{"formula": "SrZnBiH", "sg": "P4/nmm", "xc": "HSE", "remark": "with a line 83% as strong at 719 cm⁻¹", "strongest IR-active phonon frequency from the HSE06 hybrid functional [cm⁻¹]": 756}